crystal; space group; case; functional; remark; N(E) within ~0.4 eV of EF [states/eV per atom]
HfWS2Te2; Cm; -; rev-vdW-DF2; -; 0.429
RhCu2Al4; Cmmm, #65; -; mBEEF; -; 0.229
Fr2TaCl6; Fm-3m, #225; -; r2SCAN+SOC; -; 0.692
CaPt4Ag; F-43m, #216; -; mBEEF; doubtful; 0.488
Ca2PdCu4Ge3; P-4m2, #115; -; mBEEF; -; 0.381
NbMo3SSe7; P3m1, #156; chlorine-for-sulfur substitution (Cl_S), 1 out of 4; GFN1-xTB (tight binding); -; 0.389
Ti3InN2; P6_3/mmc, #194; neutral hydrogen interstitial (H_i), 48-atom simulation cell; vdW-DF2; -; 0.533
CaAg2Cu9; C2/m; -; BEEF-vdW; -; 0.322
MgIn2; C2/c, #15; cadmium-for-magnesium substitution (Cd_Mg), 1 out of 8; HSE06 hybrid DFT; -; 0.359
Al5S8; F-43m, #216; -; HSE06 hybrid DFT; -; 0.364
Ti2V2GeSi; P4mm, #99; molybdenum-for-vanadium substitution (Mo_V), 1 out of 8; rev-vdW-DF2; -; 0.587
Nb2Pd9Sb; P4/mmm, #123; -; r2SCAN-L; -; 0.705
Ti3Ru8Al5; I4mm; Zn substituting for Al (site 1 of 5), 1 in 10; HSE06 hybrid DFT; -; 0.500
Y2Sn3Sb; I4_1/amd, #141; indium-for-tin substitution (In_Sn) (12-fold site), 1 out of 12; r2SCAN meta-GGA; -; 0.375
NbVGe2Sb2; P4mm, #99; -; DFT-LDA; -; 0.382
γ-molybdenum monocarbide; P-6m2, #187; phosphorus-for-carbon substitution (P_C), 1 out of 18; DFT (PBEsol); -; 0.224